Computed values

formula & system & method & remark & quadrupole coupling C_Q of ⁶⁷Zn [MHz] & field-gradient asymmetry η \\
\hline
reduced-density amorphous InGaZnO$_4$ (ρ = 5.53 g cm⁻³) & Zn atom (bonded to 5 O; to 4 O without the defect; 3.54 Å from the defect) at an O vacancy (charge +2; the missing O was bonded to 3 In and 1 Ga; nearest metals Ga at 2.1 Å, In at 2.4 Å, In at 2.4 Å, In at 2.6 Å and In at 3.1 Å) & DFT-r2SCAN & such values missed their lab check; a learned potential made the glass & -26.1 & 0.32 \\